surface reaction AlClI* → AlCl* + I* over η2-CuAl(001) (Al/Cu termination, b < c < a setting); rev-vdW-DF2 (remark: this method puts whole depositions too far uphill); reaction energy with each species adsorbed separately: -0.08 eV
GeSe2 glass, reaction Se-Se + H2S → Se-SH + H-Se of one molecule with one Se-Se bond, lowest found in a search over such bonds; r2SCAN+rVV10 (remark: this method missed its lab check on reaction energies; a learned potential made the glass); energy of reaction from the separated gas molecule and glass, negative when energetically favored: -0.08 eV
surface decomposition of CH2CHCH2* to CH2CHCH* + H* on the Al termination of Ni2Al3(10-11); r2SCAN+rVV10//rev-vdW-DF2 (remark: not checked against measurements); reaction energy with each species adsorbed separately: 0.07 eV
SiH2Cl2* → SiH2Cl* + Cl* over Ni-terminated δ-Ni2Si(100) (axes b < a < c) in the presence of 13.4 Si per nm², 1.05 nm² cell; optB88-vdW//rev-vdW-DF2 (remark: not checked against measurements; the surface itself rearranges); reaction energy with each species adsorbed separately: -1.27 eV